Computed values

Task: estimate the rev-vdW-DF2 result for Ir substituting for one Mo atom at a depth of 4.4 Å in Mo(110).
Answer: h_Ir above the clean-surface top atomic plane -4.38 Å, Ir displacement from the ideal lattice site 0.01 Å, Ir–Mo nearest-neighbour distance 2.76 Å, Bader effective charge of Ir -1.21 e and Δr_max (host atoms) 0.05 Å

Task: estimate the rev-vdW-DF2 result for Ir in place of one Ti atom 4.7 Å below the Si-terminated C54-TiSi2(111) surface (axes a < b < c) (remark: the clean surface is partly reconstructed).
Answer: h_Ir above the clean-surface top atomic plane -4.78 Å, Ir displacement from the ideal lattice site 0.09 Å, Ir–Si nearest-neighbour distance 2.51 Å, Bader effective charge of Ir -1.21 e and Δr_max (host atoms) 0.16 Å